First-principles data

MACE-MPA-0 (machine-learned potential) run on orthorhombic Ti3O (space group #63) (remark: without LO-TO splitting) finished: highest phonon wavenumber at q = 0 (without LO–TO splitting) = 403 cm^-1
HSE06 hybrid DFT run on rhombohedral Ga4Al3NSb6 (space group #160) finished: computed band gap = 0.00 eV
DFT (PBEsol) run on tetragonal Ti5Fe (space group #123) finished: elastic stiffness constant C33 = 167.2 GPa, elastic stiffness constant C44 = 62.39 GPa, Poisson's ratio from the Hill-averaged bulk and shear moduli = 0.325, longitudinal sound speed in the polycrystalline material = 6.160 km s⁻¹, transverse elastic wave velocity in the polycrystal = 3.135 km s⁻¹, Debye temperature from elastic constants = 422.3 K
HISS run on Sc4S (space group R-3m), at 0.5 GPa finished: computed band gap = 0.00 eV
PET-MAD-S 1.6 (machine-learned potential) run on tetragonal BaCaIn2Al2Te8 (space group #89), (001)-plane biaxial strain: -2% finished: volume = 34.7 A^3/atom
r2SCAN meta-GGA run on monoclinic Pb2Sn2HgTe5 (space group #8) finished: m_e* = 0.11 m₀
r2SCAN meta-GGA run on tetragonal Pb3ZrTi2O9 (space group #99) finished: volume = 13.5 A^3/atom
MACE-MPA-0 (machine-learned potential) run on trigonal ordered HgSe0.5Te0.5 (space group #156), lattice parameters set to Cd2SeTe values finished: lowest zone-center optical phonon frequency (negative if imaginary) = 20.30 cm^-1
DFT-LDA run on tetragonal HfZrSc2Ga4Sb4 (space group #107) finished: near-Fermi-level density of states (DOS, window half-width ≈ 0.4 eV) = 0.534 states/eV per atom
r2SCAN+D3(BJ)-ATM run on tetragonal HfTa2Nb3C6 (space group #123) finished: ΔE_f = -0.80 eV atom⁻¹
r2SCAN+SOC run on Au2AgNiIn2 (space group C2), +1% biaxial strain in the (010) plane finished: near-Fermi-level density of states (DOS, window half-width ≈ 0.2 eV) = 0.409 states/eV per atom
PET-MAD-S 1.6 (machine-learned potential) run on rhombohedral Ni3AgAu2In6 (space group #148), (0001)-plane biaxial strain: +4.5% finished: E_strain = 30.32 meV per atom, mean in-plane normal stress in the tension-positive convention = 5.140 GPa
DFT (PBEsol) run on tetragonal Cu2InBSe4 (space group #82) finished: density ρ = 5.844 g cm⁻³, nearest-neighbor distance averaged over all atoms = 2.229 Å, a-axis length = 5.465 Å, c lattice constant = 10.82 Å, average B-site bond length (4 nearest neighbors) = 2.086 Å
r2SCAN meta-GGA run on cubic NbSi (space group #221) finished: density ρ = 6.459 g cm⁻³, nearest-neighbor distance averaged over all atoms = 2.724 Å, a-axis length = 3.145 Å, shortest distance between niobium and a neighbouring atom = 2.724 Å
r2SCAN meta-GGA run on BaIn2Ga2 (space group I4/mmm), at 2 GPa (remark: without LO-TO splitting) finished: highest phonon wavenumber at q = 0 (without LO–TO splitting) = 223 cm^-1
MACE-MPA-0 (machine-learned potential) run on rhombohedral SbInO3 (space group #161) finished: volume = 16.0 A^3/atom